Computed values

Within MACE-MPA-0 (machine-learned potential), SnCo7 (Fm-3m) is found to have a shear modulus (Hill average) of 76.45 GPa, a Young's modulus (Hill average) of 200.3 GPa, an elastic constant C11 of 231.6 GPa, an elastic constant C12 of 147.9 GPa, an elastic constant C44 of 114.4 GPa and a Poisson's ratio (Hill average) of 0.310.